Task: estimate the r2SCAN+rVV10 result for the reaction O-H* + SiI4 → O-SiI3* + HI (first ligand exchange) on α-cristobalite SiO2(101) with 4.9 single silanols per nm² (1.63 nm² cell) (remark: charges from the smooth valence density).
Answer: atoms-in-molecules (Bader) charge on the reacting oxygen in the activated complex -1.56 e, atoms-in-molecules (Bader) charge on the reacting hydrogen in the activated complex 0.71 e, atoms-in-molecules (Bader) charge on the reacting silicon in the activated complex 1.86 e and atoms-in-molecules (Bader) charge on the reacting iodine in the activated complex -0.45 e